[r2SCAN+rVV10//rev-vdW-DF2] the reaction Ru(dmbd)(CO)3* → Ru(CH3C(CH2)C(CH2)CH2)(CO)3* + H* on Ru(10-15) precovered with 1.2 dmbd per nm², 1.69 nm² cell, dmbd: 2,3-dimethylbutadiene (remark: the same calculation in rev-vdW-DF2 missed its lab check on clean surfaces' barriers): apparent activation barrier, referenced to the gas-phase reactant = -4.12 eV